Simulation summary

According to optB88-vdW//r2SCAN+rVV10, the reaction O-H* + Ru(EtCp)2 → O-Ru(EtCp)* + EtCpH (Ru(EtCp)2 = bis(ethylcyclopentadienyl)ruthenium) at a full inhibitor layer of butanethiol (bound by BuSH + OH* → C4H9S* + H2O; 3.3 per nm²), less one molecule per cell, on amorphous HfO2 with 6.7 OH per nm² (1.19 nm² cell) (remark: not checked against measurements; a lower path may exist; one patch of a glass that a learned potential made) has a transition-state energy (relative to the separated reactants) of 0.83 eV, an activation barrier (from the adsorbed state) of 2.16 eV and a shift of the transition-state energy by the inhibitor (inhibited less uninhibited surface, each at its best site) of 0.42 eV.

At the HSE06-D3(BJ)//r2SCAN+rVV10 level, the reaction O-H* + Mo(NMe2)4 → O-Mo(NMe2)3* + HNMe2 (Mo(NMe2)4 = tetrakis(dimethylamido)molybdenum) on wurtzite-structure (B4) CoO(0001) with 5.7 bridging OH per nm², standing in for the native oxide of cobalt (1.40 nm² surface unit cell) (remark: r2SCAN+rVV10 missed its lab check on barriers; a spin crossing wasn't calculated) shows a transition-state energy (relative to the separated reactants) of -1.31 eV.

According to optB88-vdW//r2SCAN+rVV10, the reaction HfCp(NMe2)3 → C11H22HfN3* + H* (by C-H scission; HfCp(NMe2)3 = (cyclopentadienyl)tris(dimethylamido)hafnium) at a full inhibitor layer of butylphosphonic acid (bound by BuPO3H2 → PC4H10O3* + ½ H2; 5.7 per nm²) on bare Ru(0001) surface (1.57 nm² surface unit cell) (remark: not checked against measurements; a surface atom is drawn up, over an unknown barrier; from a constrained structure, not a true saddle; the reference layer relaxed to a lower form) has a transition-state energy (relative to the separated reactants) of 7.50 eV, an activation barrier (from the adsorbed state) of 8.37 eV and a shift of the transition-state energy by the inhibitor (inhibited less uninhibited surface, each at its best site) of 9.67 eV.

According to rev-vdW-DF2//r2SCAN+rVV10, the reaction [C7H17NO2Si]H* + Ru(EtCp)2 → [C7H17NO2Si]Ru(EtCp)* + EtCpH (Ru(EtCp)2 = bis(ethylcyclopentadienyl)ruthenium) at a full inhibitor layer of (3-aminopropyl)triethoxysilane (bound by APTES + H* → SiC7H18NO2* + C2H6O; 1.4 per nm²), less one molecule per cell, on a-SiO2 with an OH site density of 4.1 sites/nm² (1.45 nm² surface unit cell) (remark: not checked against measurements; an unconfirmed saddle; one patch of a glass that a learned potential made; the slab has a lower form) has a transition-state energy (relative to the separated reactants) of 1.84 eV and an activation barrier (from the adsorbed state) of 2.92 eV.

At the r2SCAN+rVV10 level, the reaction Ru(EtCp)2 → Ru(EtCp)* + EtCp* (Ru(EtCp)2 = bis(ethylcyclopentadienyl)ruthenium) at a full inhibitor layer of CF3COOH (bound by CF3COOH → C2O2F3* + ½ H2; 6.1 per nm²), less one molecule per cell, on bare Cu(111) (1.48 nm² cell) (remark: not checked against measurements; a surface atom is drawn up, over an unknown barrier; from a constrained structure, not a true saddle; the inhibitors move aside, over an unknown barrier) shows a transition-state energy (relative to the separated reactants) of 3.57 eV and a shift of the transition-state energy by the inhibitor (inhibited less uninhibited surface, each at its best site) of 3.70 eV.

According to optB88-vdW//r2SCAN+rVV10, the reaction [C4H10O3P]* + Ru(chd)(CO)3 → [C4H10O3P]Ru(chd)(CO)2* + CO (Ru(chd)(CO)3 = tricarbonyl(1,3-cyclohexadiene)ruthenium) at a full inhibitor layer of butylphosphonic acid (bound by BuPO3H2 → PC4H10O3* + ½ H2; 5.6 per nm²), less one molecule per cell, on clean TiN(100) surface (1.78 nm² surface unit cell) (remark: not checked against measurements; from a constrained structure, not a true saddle) has a transition-state energy (relative to the separated reactants) of 3.70 eV and an activation barrier (from the adsorbed state) of 4.46 eV.

At the ωB97M-V//r2SCAN+rVV10 level, the reaction N-H* + Ru(EtCp)2 → N-Ru(EtCp)* + EtCpH (Ru(EtCp)2 = bis(ethylcyclopentadienyl)ruthenium) at a full inhibitor layer of butanoic acid (bound by nPrCOOH + NH2* → C4H7O2* + NH3; 4.3 per nm²), less one molecule per cell, on a-Si3N4 with an areal density of 4.3 per nm² for NH2 and 4.3 per nm² for NH (1.16 nm² surface unit cell) (remark: not checked against measurements; an unconfirmed saddle; its edge-sharing tetrahedra may be unusually reactive; one patch of a glass that a learned potential made; the slab has a lower form) shows a transition-state energy (relative to the separated reactants) of 3.37 eV, an activation barrier (from the adsorbed state) of 4.30 eV and a shift of the transition-state energy by the inhibitor (inhibited less uninhibited surface, each at its best site) of 1.39 eV.

According to PBE0-D3(BJ) on r2SCAN+rVV10 geometries, the reaction Si-C + NH3 → Si-NH2 + H-C of one molecule with one Si-C bond in amorphous organosilicate dielectric (SiCOH) with a CH2 bridge fraction of 0.25 (model composition Si32C16O48H32) (one bond selected for low E_product, r = 1.84 Å, θ(Si–C–X) = 106°/111°/117°, nearest neighbors of attacked Si: 3 O and 1 C, of leaving C: 2 H and 2 Si) (remark: barely checked against measurements; the glass is a bond-switching model; probably about 0.2 eV too low, to judge by coupled cluster on molecules) has a transition-state energy (relative to the free gas and the empty glass) of 1.86 eV and an activation barrier (from the molecule's lowest state beside the bond) of 2.33 eV.

At the r2SCAN+rVV10 level, the reaction AlEt3 → C6H14Al* + H* (by C-H scission; AlEt3 = triethylaluminium) at a full inhibitor layer of butanethiol (bound by BuSH → C4H9S* + ½ H2; 5.9 per nm²), less one molecule per cell, on bare Mo(110) surface (1.54 nm² surface unit cell) (remark: not checked against measurements; an unconfirmed saddle; the inhibitors move aside, over an unknown barrier; the top may be a constrained point on the way into the layer) shows a transition-state energy (relative to the separated reactants) of 1.12 eV, an activation barrier (from the adsorbed state) of 1.64 eV and a shift of the transition-state energy by the inhibitor (inhibited less uninhibited surface, each at its best site) of 3.29 eV.

According to rev-vdW-DF2 on r2SCAN+rVV10 geometries, the reaction Al-N + NH3 → Al-NH2 + H-N of one molecule with one Al-N bond in AlN in non-crystalline form (one typical site with d(Al–N) = 1.84 Å, CN(attacked Al) = 4 N, CN(leaving N) = 4 Al, ∠Al–N–Al = 85°, 126° and 129° to this bond) (remark: barely checked against measurements; a learned potential made the glass; other bonds change too; probably about 0.2 eV too low, to judge by coupled cluster on molecules; the search is unsure in glasses with a metal; the attacked bond doesn't fully break; includes a lasting rearrangement of the glass) has a transition-state energy (relative to the free gas and the empty glass) of 3.18 eV.

At the optB88-vdW//r2SCAN+rVV10 level, the reaction [C6H6N]* + Mo(PhEt)2 → [C6H6N]Mo(PhEt)* + PhEt (Mo(PhEt)2 = bis(ethylbenzene)molybdenum) at a full inhibitor layer of aniline (bound by aniline + OH* → C6H6N* + H2O; 4.5 per nm²), less one molecule per cell, on a-Al2O3 with an OH site density of 7.2 sites/nm² (1.11 nm² surface unit cell) (remark: not checked against measurements; from a constrained structure, not a true saddle; one patch of a glass that a learned potential made; the constraint may raise the top; the slab has a lower form) shows a transition-state energy (relative to the separated reactants) of 2.62 eV and an activation barrier (from the adsorbed state) of 3.78 eV.

At the optB88-vdW//r2SCAN+rVV10 level, the reaction Hf(NMe2)4 → C8H23HfN4* + H* (by C-H scission; Hf(NMe2)4 = tetrakis(dimethylamido)hafnium) at a full inhibitor layer of acetylacetone (enol) (bound by Hacac → C5H7O2* + ½ H2; 2.7 per nm²), less one molecule per cell, on bare W(110) surface (1.48 nm² surface unit cell) (remark: not checked against measurements) shows a transition-state energy (relative to the separated reactants) of -0.50 eV, an activation barrier (from the adsorbed state) of 0.49 eV, a shift of the transition-state energy by the inhibitor (inhibited less uninhibited surface, each at its best site) of 2.42 eV and a reaction energy (from the separated reactants to the adsorbed products) of -1.30 eV.